Calculated properties

HSE06 predicts that a neutral silicon vacancy (site 1 of 5) in GeSi$_{11}$ (space group P31m) (36-site supercell, μ_Ge at the Ge-rich limit) (remark: doubtful: it includes the strain energy of another functional's geometry) has a ΔE$_f$ of 4.29 eV.